Calculated properties

Crystal & Space group & System & Theory & Remark & Highest Γ-point phonon frequency [cm-1] \\
\hline
CaHfGa & P4/nmm, #129 & - & PET-MAD-S 1.6 (machine-learned potential) & without LO-TO splitting & 196 \\
Sc2SbTe & R3m, #160 & - & PET-MAD-S 1.6 (machine-learned potential) & without LO-TO splitting & 215 \\
CsPSSe2 & Immm, #71 & +1.6% strain along the [100] axis, no transverse cell relaxation & DFT (r2SCAN) & without LO-TO splitting & 517 \\
SrPt2As2 & I4/mmm, #139 & - & DFT (PBEsol) & without LO-TO splitting & 202 \\
Sr2RuGa & R3m & -1.5% biaxial strain in the (0001) plane & DFT (r2SCAN) & without LO-TO splitting & 266 \\
BaScNi2Si2 & P4mm, #99 & - & hybrid DFT (HSE06) & without LO-TO splitting & 328 \\
ordered Cd0.25Zn0.75S & P-4m2, #115 & using the CdZn3Se4 cell parameters & hybrid DFT (HSE06) & without LO-TO splitting & 279 \\
Pt6GaSb & Fm-3m, #225 & - & hybrid DFT (HSE06) & without LO-TO splitting & 197 \\
La2CoRh2Ni & C2/m, #12 & - & DFT (PBEsol) & without LO-TO splitting & 247 \\
Mn2C & I4/mcm & - & DFT (r2SCAN) & without LO-TO splitting & 406 \\
YZr2N3 & P-3m1, #164 & - & DFT (r2SCAN) & without LO-TO splitting & 484 \\
beta-cristobalite aluminium orthophosphate & F-43m, #216 & - & DFT (r2SCAN) & without LO-TO splitting & 1196 \\
HfMoGe & Pnma, #62 & +1.5% strain along the [010] axis, no transverse cell relaxation & DFT (r2SCAN) & without LO-TO splitting & 302 \\
LiBaSrO6I & R3 & - & MACE-MPA-0 (machine-learned potential) & without LO-TO splitting & 664 \\
Cs2CaCl4 & I4/mmm, #139 & - & DFT (PBEsol) & without LO-TO splitting & 283 \\
Pb2Sn2MgTe5 & R3m, #160 & - & DFT (r2SCAN) & without LO-TO splitting & 199 \\
SnHfS2Se2 & P3m1, #156 & - & rVV10 & without LO-TO splitting & 310 \\
Ta2Cu2Si2AsP & P4mm & - & PET-OMat-S (machine-learned potential) & without LO-TO splitting & 410 \\
ordered In0.2Al0.8N & R-3m, #166 & (0001)-plane biaxial strain: +1.6% & DFT (r2SCAN) & without LO-TO splitting & 792 \\
CoPdCu2N & P4/mmm & - & DFT (PBEsol) & without LO-TO splitting & 684 \\
MnPd5P & P4/mmm, #123 & - & DFT (r2SCAN) & without LO-TO splitting & 324 \\
gallium(II) oxide & Immm, #71 & at 4 GPa & DFT (PBEsol) & without LO-TO splitting & 585 \\
RhAsSe & P2_13, #198 & - & DFT (PBEsol) & without LO-TO splitting & 277 \\
TiNbGe & Ima2 & - & MACE-MPA-0 (machine-learned potential) & without LO-TO splitting & 253 \\
BaMg2Au & Cmcm, #63 & - & hybrid DFT (HSE06) & without LO-TO splitting & 230 \\
Cs6OTe2 & Fm-3m, #225 & - & DFT (r2SCAN) & without LO-TO splitting & 243 \\
Hg4SSe2Te & R3m, #160 & - & PET-OMat-S (machine-learned potential) & without LO-TO splitting & 224 \\
chalcopyrite zinc tin diarsenide & - & - & vdW-DF2 & without LO-TO splitting & 199 \\
ordered CdSe0.4Te0.6 & I-4m2, #119 & - & DFT (PBEsol) & without LO-TO splitting & 178 \\
germanium disulphide & Pna2_1, #33 & - & DFT (PBEsol) & without LO-TO splitting & 408 \\
Ag3Tl2BiO6 & C2/m & +1.6% biaxial strain in the (100) plane, other dimensions held & hybrid DFT (HSE06) & without LO-TO splitting & 520 \\
Ba3SrTa2O9 & P-3m1, #164 & (10-10) biaxial strain, ε∥ = +2.4%, ε⊥ = 0 & HISS & without LO-TO splitting & 847 \\